Relaxed structures from a DFT study of an ordered monolayer of the sulfonic acid C12H26O3S (R-SO3H → RSO3* + ½ H2, R = dodecyl) on bare Cu(100)

They can include metastable forms, forms that only their symmetry keeps from distorting, and reference structures, such as a clean host or a free molecule. Many lattices were held, and may come from another functional. Learned potentials proposed many of the starting structures, and made any amorphous part.

A slab (24 C, 24 Cu, 50 H, 6 O and 2 S atoms), relaxed in rev-vdW-DF2 with the first 12 atoms held:
106
Lattice="5.035 0 0 0 7.5525 0 0 0 42" pbc="T T F"
Cu 1.259 1.259 1
Cu 3.776 1.259 1
Cu 1.259 3.776 1
Cu 3.776 3.776 1
Cu 1.259 6.294 1
Cu 3.776 6.294 1
Cu 0 0 2.78
Cu 2.518 0 2.78
Cu 0 2.518 2.78
Cu 2.518 2.518 2.78
Cu 0 5.035 2.78
Cu 2.518 5.035 2.78
Cu 1.244 1.264 4.622
Cu 3.763 1.253 4.642
Cu 1.293 3.776 4.631
Cu 3.805 3.776 4.62
Cu 1.243 6.289 4.621
Cu 3.762 6.3 4.641
Cu 0.038 2.509 6.438
Cu 2.593 2.476 6.411
Cu 0.037 5.043 6.437
Cu 2.593 5.079 6.411
Cu 4.886 7.551 6.443
Cu 2.431 0.001 6.477
O 0.999 0.002 8.062
O 0.246 3.777 8.215
O 2.369 2.55 8.431
O 2.369 5.007 8.431
S 1.629 3.778 8.815
S 0.528 0.002 9.529
O 4.843 1.235 9.823
O 4.845 6.32 9.824
H 2.605 0.889 10.125
H 2.607 6.673 10.123
C 2.041 0.003 10.452
C 1.502 3.778 10.589
H 0.91 2.877 10.815
H 0.907 4.678 10.815
H 3.457 2.898 10.906
H 3.452 4.669 10.911
C 2.886 3.781 11.243
C 1.777 0.001 11.955
H 1.171 0.883 12.236
H 1.177 6.667 12.234
H 3.687 0.887 12.442
H 3.695 6.681 12.435
C 3.091 0.004 12.737
C 2.763 3.776 12.771
H 2.182 2.891 13.095
H 2.18 4.657 13.1
H 4.702 2.892 13.156
H 4.701 4.66 13.163
C 4.117 3.775 13.482
C 2.889 7.549 14.25
H 2.29 6.663 14.542
H 2.285 0.876 14.55
H 4.804 0.879 14.722
H 4.806 6.667 14.715
C 3.992 3.769 15.007
C 4.207 7.548 15.02
H 3.405 2.884 15.322
H 3.402 4.649 15.328
H 0.89 2.885 15.426
H 0.891 4.651 15.429
C 0.298 3.768 15.741
C 4.034 7.542 16.536
H 3.439 0.872 16.844
H 3.435 6.66 16.836
H 0.925 0.863 16.985
H 0.917 6.651 16.983
C 0.155 3.764 17.264
C 0.326 7.536 17.291
H 4.597 2.882 17.573
H 4.599 4.647 17.577
H 2.083 2.877 17.696
H 2.087 4.642 17.699
C 1.49 3.76 18.007
C 0.167 7.534 18.81
H 4.609 0.865 19.118
H 4.604 6.653 19.116
H 2.092 0.861 19.249
H 2.091 6.649 19.241
C 1.339 3.758 19.529
C 1.499 7.53 19.556
H 0.742 2.878 19.836
H 0.751 4.642 19.84
H 3.263 2.865 19.963
H 3.273 4.629 19.968
C 2.673 3.749 20.276
C 1.353 7.523 21.076
H 0.762 0.851 21.395
H 0.761 6.639 21.386
H 3.28 0.848 21.497
H 3.279 6.638 21.487
C 2.524 3.744 21.798
C 2.693 7.518 21.811
H 1.926 2.866 22.102
H 1.938 4.628 22.109
H 4.46 2.848 22.255
H 4.464 4.623 22.273
C 3.864 3.734 22.53
C 2.548 7.51 23.331
H 3.734 3.723 23.624
H 1.996 0.846 23.682
H 1.993 6.62 23.672
H 3.529 7.505 23.833
